A Zn atom (bonded to 4 O; to 5 O without the defect; 2.31 Å from the defect) at an O vacancy (charge 0; the missing O was bonded to 2 In and 2 Zn; nearest metals Zn at 1.7 Å, In at 1.9 Å, In at 2.3 Å, Zn at 2.3 Å and Zn at 2.9 Å) in a-In-Zn-O (cation ratio In:Zn = 1:5) was studied in DFT-r2SCAN (remark: such values missed their lab check; a learned potential made the glass; it may ionize in a larger cell), where its zinc-67 quadrupolar coupling C_Q equals 13.8 MHz and its quadrupolar asymmetry equals 0.30.